## ordered Sc0.875In0.125N [C2/m]
DFT (PBEsol) results
remark: doubtful: it includes the strain energy of another functional's geometry
heat of formation: -2.07 eV per atom